Compound; Space group; Method; Result
tetragonal Li4PuO5; #87; r²SCAN; net magnetization 0.0 μB/atom
triclinic C14H13BClF2N3O; #2; r2SCAN+rVV10; "density-of-states mass of conduction electrons 5.0 m₀; effective density of states at the conduction band edge at 300 K 2.8e+20 cm⁻³; energy separation to the next conduction band 0.04 eV; hole mass 3.0 m₀; m*_DOS,h 3.1 m₀; hole effective density of states (Nv) at 300 K 1.4e+20 cm⁻³"